Formula & Space group & Case & Theory & Remark & Result \\
\hline
tetragonal strontium gallium tantalate (Sr$_{2}$GaTaO$_{6}$) & I4/m & -3% axial strain in the [001] direction & DFT (PBEsol) & - & energy relative to the unstrained cell 8.270 meV/atom; uniaxial stress, positive in tension -7.420 GPa \\
beta-cristobalite silicon dioxide & I$\bar{4}$2d & biaxially strained by +0.5% in the (001) plane & Vashishta (force field) & - & energy relative to the unstrained cell 0.091 meV/atom; mean in-plane stress, positive in tension 0.200 GPa \\
rhombohedral ordered Sn$_{0.2}$Si$_{0.8}$C & R3m & -0.8% axial strain in the [1$\bar{1}$00] direction & DFT (PBEsol) & - & energy relative to the unstrained cell 0.910 meV/atom; uniaxial stress, positive in tension -3.123 GPa \\
trigonal ordered InSb$_{0.25}$As$_{0.75}$ & P3m1 & biaxially strained by +1.6% in the (0001) plane & DFT (PBEsol) & - & energy relative to the unstrained cell 4.601 meV/atom; mean in-plane stress, positive in tension 1.546 GPa \\
orthorhombic Zr$_{3}$N$_{2}$O$_{3}$ & Cmc2$_{1}$ & biaxially strained by -1.5% in the (001) plane & DFT (r2SCAN) & doubtful & energy relative to the unstrained cell 8.091 meV/atom \\
triclinic ordered ZrBr$_{2.5}$Cl$_{1.5}$ & P1 & biaxially strained by -1.2% in the (010) plane & PBE+D3(BJ) & - & energy relative to the unstrained cell 1.138 meV/atom; mean in-plane stress, positive in tension -0.425 GPa \\
orthorhombic Ti$_{2}$CN & Pmm2 & biaxially strained by +1.2% in the (100) plane & PET-OMat-S (machine-learned potential) & - & energy relative to the unstrained cell 4.284 meV/atom; mean in-plane stress, positive in tension 5.180 GPa \\
cubic FePtNi$_{6}$ & Fm$\bar{3}$m & -4.5% axial strain in the [111] direction & EAM (force field) & - & energy relative to the unstrained cell 21.76 meV/atom; uniaxial stress, positive in tension -13.84 GPa \\
trigonal lanthanum lutetium oxide (LaLuO$_{3}$) & P3m1 & biaxially strained by -0.75% in the (0001) plane & MACE-MPA-0 (machine-learned potential) & - & energy relative to the unstrained cell 1.282 meV/atom; mean in-plane stress, positive in tension -1.893 GPa \\
NbVO4 & Pmn21 & +0.75% uniaxial strain along [010] & PET-OMat-S (machine-learned potential) & - & energy relative to the unstrained cell 0.244 meV/atom; uniaxial stress, positive in tension 0.914 GPa \\
Cu2CdSnO4 & C2/m & -1% biaxial strain in the (001) plane & PET-MAD-S 1.6 (machine-learned potential) & - & energy relative to the unstrained cell 2.011 meV/atom; mean in-plane stress, positive in tension -2.333 GPa \\
NbMo3As4 & Pm & -1% biaxial strain in the (001) plane & PET-MAD-S 1.6 (machine-learned potential) & - & energy relative to the unstrained cell 1.881 meV/atom; mean in-plane stress, positive in tension -1.803 GPa \\
ReO3-type tungsten(VI) oxide & - & biaxially strained by +0.8% in the (110) plane & DFT (LDA) & - & energy relative to the unstrained cell 2.316 meV/atom; mean in-plane stress, positive in tension 3.645 GPa \\
orthorhombic GeSi$_{2}$O$_{6}$ & C222 & biaxially strained by -1% in the (001) plane & rigid-ion Morse (force field) & - & energy relative to the unstrained cell 1.229 meV/atom; mean in-plane stress, positive in tension -1.328 GPa \\
trigonal In$_{3}$GaAl$_{2}$N$_{6}$ & P3m1 & -0.8% axial strain in the [11$\bar{2}$0] direction & PET-OMat-S (machine-learned potential) & - & energy relative to the unstrained cell 0.501 meV/atom; uniaxial stress, positive in tension -1.551 GPa \\
B1 lead(II) telluride & - & -2.4% axial strain in the [001] direction & DFT (PBE) & - & energy relative to the unstrained cell 7.816 meV/atom; uniaxial stress, positive in tension -3.107 GPa \\
orthorhombic Sn$_{2}$Si$_{2}$CGe$_{3}$ & Amm2 & +1.5% axial strain in the [010] direction & GFN1-xTB (tight binding) & - & energy relative to the unstrained cell 0.397 meV/atom; uniaxial stress, positive in tension 0.781 GPa \\
Ga2AlN3 & P3m1 & +2.4% uniaxial strain along [0001], other dimensions held & DFT (LDA) & - & energy relative to the unstrained cell 8.052 meV/atom; uniaxial stress, positive in tension 9.707 GPa \\
rhombohedral NaSbTe$_{2}$ & R$\bar{3}$m & ε = +3.6% along [0001], all other strain components zero & PBE+D3(BJ) & - & energy relative to the unstrained cell 5.337 meV/atom; uniaxial stress, positive in tension 1.463 GPa \\
Sc$_{2}$SeTe$_{2}$ & - & 2D sheet, uniaxially strained in-plane by -2.4%, normal to a shortest lattice vector & MACE-MPA-0 (machine-learned potential) & - & energy relative to the unstrained cell 3.606 meV/atom; uniaxial stress, positive in tension -1.712 N/m \\
silicon-XII & - & biaxially strained by +1% in the (0001) plane & RPBE & - & energy relative to the unstrained cell 2.145 meV/atom; mean in-plane stress, positive in tension 1.794 GPa \\
ZnCdTe2 & P3m1 & -1.5% uniaxial strain along [11-20] & bond-order (force field) & - & energy relative to the unstrained cell 0.482 meV/atom; uniaxial stress, positive in tension -0.476 GPa \\
WSSe & - & 2D sheet, uniaxially strained in-plane by +1%, normal to a shortest lattice vector & PET-OMat-S (machine-learned potential) & - & energy relative to the unstrained cell 1.078 meV/atom; uniaxial stress, positive in tension 1.122 N/m \\
monoclinic LaAlTa$_{2}$O$_{8}$ & C2 & biaxially strained by +2% in the (100) plane & DFT (PBE) & - & energy relative to the unstrained cell 6.286 meV/atom; mean in-plane stress, positive in tension 3.933 GPa \\
W2MoS4Se2 & - & sheet, -3% biaxial strain in its plane & PET-OMat-S (machine-learned potential) & - & energy relative to the unstrained cell 26.15 meV/atom; mean in-plane stress, positive in tension -4.941 N/m \\
Mg2CdHg3O6 & R3 & +2% biaxial strain in the (0001) plane, other dimensions held & DFT (PBEsol) & - & energy relative to the unstrained cell 6.726 meV/atom; mean in-plane stress, positive in tension 3.442 GPa \\
rhombohedral graphite (carbon) & - & biaxially strained by +0.75% in the (0001) plane & rev-vdW-DF2 & - & energy relative to the unstrained cell 3.647 meV/atom; mean in-plane stress, positive in tension 8.982 GPa \\
InGa2AlSb4 & R3m & -1.5% uniaxial strain along [0001] & SevenNet-0 (machine-learned potential) & - & energy relative to the unstrained cell 0.999 meV/atom; uniaxial stress, positive in tension -0.665 GPa \\
rhombohedral ordered Na$_{0.5}$Li$_{0.5}$Ta$_{0.5}$Nb$_{0.5}$O$_{3}$ & R3 & biaxially strained by -1.6% in the (0001) plane & PET-OMAD-S+D3(BJ) (machine-learned potential) & - & energy relative to the unstrained cell 4.080 meV/atom; mean in-plane stress, positive in tension -3.849 GPa \\
trigonal SrCd$_{2}$As$_{2}$ & P$\bar{3}$m1 & ε = +3% along [1$\bar{1}$00], all other strain components zero & PET-MAD-S 1.6 (machine-learned potential) & - & energy relative to the unstrained cell 6.632 meV/atom; uniaxial stress, positive in tension 2.668 GPa \\
tetragonal LaBiAl$_{2}$O$_{6}$ & P4$_{2}$/mcm & ε = +1.5% along [100], all other strain components zero & PET-OMat-S+D3(BJ) (machine-learned potential) & - & energy relative to the unstrained cell 2.593 meV/atom; uniaxial stress, positive in tension 5.001 GPa \\
hexagonal molybdenum mononitride (MoN) & P6$_{3}$/mmc & biaxially strained by +0.8% in the (0001) plane & SevenNet-l3i5 (machine-learned potential) & - & energy relative to the unstrained cell 2.292 meV/atom; mean in-plane stress, positive in tension 4.394 GPa \\